DFT results

crystal	space group	case	theory	remark	result
baddeleyite (ZrO₂)	-	C on the O site, charge +3, spin 1/2, on the O site with 3 Zr at a mean 2.09 Å, about C1 symmetry, nucleus: Zr with 6 O at 2.03 to 2.32 Å and 1 C at 2.48 Å, 2.48 Å from the atom with the most spin	HSE	-	⁹¹Zr quadrupole coupling constant C_Q -32.8 MHz; asymmetry parameter η 0.80; site spin magnetisation (Voronoi-cell integration) 0.060 electrons; l = 0 projected spin population in the atom's PAW sphere 0.010 electrons; local p-channel spin population (PAW-sphere projection) 0.004 electrons; N_d↑ − N_d↓ in the atom's PAW sphere 0.036 electrons
non-resonant production of the fragment ion pair Sr⁺ + O₂CH⁻ by electron impact on gaseous Sr(O₂CH)	-	-	PBE0-D3(BJ)//ωB97X-D3(BJ)	not checked against measurements	thermochemical threshold at 0 K 6.96 eV
α-AlF₃(011̄2) plus one AlF₃ unit	-	ligand transfer F* + Sn(acac)2 → acac* + SnF(acac), which hands acac to the added Al atom (originally bonded to 5 F), cell area 1.92 nm²	RPBE//r²SCAN+rVV10	not checked against measurements; the product has a lower form	E_rxn, isolated reactants to isolated products -0.33 eV; desorption energy of the product molecule 0.73 eV
bare Mo(110) surface	-	C atom (in C2H5; bonded to 3 H and C, and to Mo of the surface) of reacted GaEt3 (split into C4H10Ga (on Mo) and C2H5 (on Mo)), adsorption density 0.89 nm⁻²	PBEsol ΔSCF on r²SCAN+rVV10 geometries	not checked against measurements; other products may be lower	C 1s XPS chemical shift from C bound to 3 H and one C in gas-phase Ga(C2H5)3, with the work function of the surface before adsorption added -0.58 eV
α-quartz SiO₂	-	complex of B on the Si site and an interstitial Cu atom, charge 0, C1 symmetry, local vibrational mode: the 2nd highest of 4, in a phonon gap	r²SCAN	-	KE(defect B)/KE(mode) 0.38; mode kinetic energy fraction on the top contributor of 3 nearby Si atoms 0.16; squared amplitude of the normalised mass-weighted eigenvector on a nearby Si atom (2nd largest value among 3 such atoms) 0.10; fractional contribution to the kinetic energy of the mode from one oxygen atom located 1.42 Å from the defect boron 0.09; fractional contribution to the kinetic energy of the mode from one oxygen atom located 1.43 Å from the defect boron 0.06; fractional contribution to the kinetic energy of the mode from one oxygen atom located 1.54 Å from the defect boron 0.04
gas-phase ion-pair formation e⁻ + GaMe(CF3) → GaMe⁺ + CF3⁻ + e⁻	-	-	PBE0-D3(BJ)//ωB97X-D3(BJ)	not checked against measurements	thermochemical threshold at 0 K 7.62 eV
reaction Al(CH3CH(CH2)CH3)(CH3CH(CH3)O)* → Al(CH3CH(CH3)O)* + CH3CH(CH2)CH3* on Al-terminated Al3Ti(110)	-	-	RPBE//rev-vdW-DF2	-	intrinsic activation energy of the surface step, from the adsorbed reactant 0.98 eV
a free-standing (100) film of 6 cation layers cut from non-polar orthorhombic (Pbcn) HfO2	-	indexed on a 4.9 × 5.7 × 5.2 Å cell, with 1 HF taken up on each face per 30 Å² cell	r²SCAN on r²SCAN+rVV10 geometries	not checked against measurements; sensitive to the arrangement of H	unsigned vacuum potential jump ΔV_vac between opposite faces 0.01 eV
wurtzite GaN with Sb on 8.33% of the cation sites	-	stress-free, one quasi-random Ga44Sb4N48 cell	LDA	the same calculation in r2SCAN+rVV10 missed its lab check	high-frequency dielectric constant perpendicular to the c axis 6.55; optical dielectric constant along the c-axis 6.89
amorphous Al₂O₃ surface at a coverage of 7.2 OH per nm²	-	C atom (bonded to 3 H and N; C-N 1.46 Å) of intact adsorbed Mo(NMe2)4, adsorption density 0.90 nm⁻²	PBEsol ΔSCF on r²SCAN+rVV10 geometries	not checked against measurements; one small patch, and a learned potential made the glass; the surface is metastable, as it has a lower form; at best metastable, as a reacted form is lower	core-level C 1s binding-energy shift (relative to C bonded to 3 H and N in gaseous Mo(NMe2)4) -0.53 eV
dipolar dissociation (DD) channel e⁻ + SbCl₂ → Cl⁻ + [SbCl]⁺ + e⁻ (gas phase)	-	-	CCSD(T)//ωB97X-D3(BJ)	not checked against measurements	thermochemical threshold at 0 K 8.00 eV
amorphous In-Zn oxide (In:Zn = 5:1)	-	In atom (bonded to 5 O; 3.08 Å from the defect) at an O vacancy (charge 0; the missing O was bonded to 3 In; nearest metals In at 1.9 Å, In at 2.5 Å, In at 2.5 Å, In at 3.1 Å and In at 3.3 Å)	r²SCAN	such values missed their lab check, which had only other elements; a learned potential made the glass; it may ionize in a larger cell	nuclear quadrupole interaction constant C_Q(¹¹⁵In) 210 MHz; electric field gradient asymmetry parameter 0.39
the aqueous half-reaction [FeCl(H2O)5]²⁺ + e⁻ ⇌ [FeCl(H2O)5]⁺	-	-	ωB97M-V/SMD//B3LYP-D4 with 12 explicit outer waters	the method's mean absolute error on like measurements is 0.19 V	E° vs SHE 0.95 V
SnP	I4mm	-	GGA-PBEsol	not checked against measurements	e-ph coupling constant 0.358; transport electron-phonon coupling constant λ_tr along a 0.394; λ_tr along the c axis 0.344; ω_log 16.9 meV
amorphous In-Zn oxide (In:Zn = 1:2)	-	Zn atom (bonded to 4 O at 1.96 to 1.99 Å) (the lower in coupling of 2 such), defect-free, quenched sample 1	LAK on r²SCAN geometries	such values missed their lab check; a learned potential made the glass; the sign means little, as η is near 1	⁶⁷Zn quadrupole coupling C_Q (eQV_zz/h) 13.4 MHz
pristine W(110)	-	reaction Hf(NEtMe)4 → Hf(NEtMe)3* + NEtMe* (Hf(NEtMe)4 = tetrakis(ethylmethylamido)hafnium), supercell area of 1.13 nm²	r²SCAN+rVV10	this method missed its lab check on barriers; crowded by its periodic images	activation barrier relative to the adsorbed state 0.57 eV; saddle-point energy relative to the isolated reactants -3.27 eV